{"compound": "NpN", "space_group": "Fm-3m", "method": "GGA-PBEsol", "elastic constant C44 [GPa]": 61.69, "largest spin moment on one atom [μB]": 2.374, "Poisson's ratio (Hill average)": 0.309, "longitudinal speed of sound in a polycrystal [km/s]": 4.589, "transverse speed of sound in a polycrystal [km/s]": 2.410, "elastic Debye temperature [K]": 334.7, "measured": "ordered moment 1.4 μB (for Np)"}
{"compound": "Rh-Ag-Cu compound RhAg3Cu4", "space_group": "I4/mmm", "method": "MACE-MPA-0 (machine-learned potential)", "elastic constant C44 [GPa]": 72.53, "Poisson's ratio (Hill average)": 0.363, "longitudinal speed of sound in a polycrystal [km/s]": 4.102, "transverse speed of sound in a polycrystal [km/s]": 1.901, "elastic Debye temperature [K]": 260.9}
{"compound": "MoNi2", "space_group": "P6/mmm", "method": "EAM (force field)", "elastic constant C44 [GPa]": 27.38, "Poisson's ratio (Hill average)": 0.334, "longitudinal speed of sound in a polycrystal [km/s]": 4.651, "transverse speed of sound in a polycrystal [km/s]": 2.321, "elastic Debye temperature [K]": 328.6}
{"compound": "Li4CuCl5", "space_group": "R3m", "method": "MACE-MPA-0 (machine-learned potential)", "elastic constant C44 [GPa]": 7.68, "Poisson's ratio (Hill average)": 0.338, "longitudinal speed of sound in a polycrystal [km/s]": 4.245, "transverse speed of sound in a polycrystal [km/s]": 2.098, "elastic Debye temperature [K]": 253.0}
{"compound": "PdPtGeSi", "space_group": "P4mm", "method": "MACE-MPA-0 (machine-learned potential)", "elastic constant C44 [GPa]": 56.36, "Poisson's ratio (Hill average)": 0.341, "longitudinal speed of sound in a polycrystal [km/s]": 4.427, "transverse speed of sound in a polycrystal [km/s]": 2.176, "elastic Debye temperature [K]": 293.8}
{"compound": "Sc5Pt4Sn", "space_group": "P4/mmm", "method": "PET-OMat-S (machine-learned potential)", "elastic constant C44 [GPa]": 36.71, "Poisson's ratio (Hill average)": 0.352, "longitudinal speed of sound in a polycrystal [km/s]": 3.961, "transverse speed of sound in a polycrystal [km/s]": 1.894, "elastic Debye temperature [K]": 237.1}
{"compound": "ordered Ga0.2Al0.8As0.4Sb0.6", "space_group": "I-4m2", "method": "PET-OMat-S+D3(BJ) (machine-learned potential)", "elastic constant C44 [GPa]": 41.12, "Poisson's ratio (Hill average)": 0.273, "Vickers hardness (empirical estimate) [GPa]": 4.787, "longitudinal speed of sound in a polycrystal [km/s]": 4.838, "transverse speed of sound in a polycrystal [km/s]": 2.704, "elastic Debye temperature [K]": 300.5}
{"compound": "TaNbW2Co8", "space_group": "P3m1", "method": "PET-OMat-S (machine-learned potential)", "elastic constant C44 [GPa]": 75.89, "Poisson's ratio (Hill average)": 0.306, "longitudinal speed of sound in a polycrystal [km/s]": 5.327, "transverse speed of sound in a polycrystal [km/s]": 2.816, "elastic Debye temperature [K]": 405.6}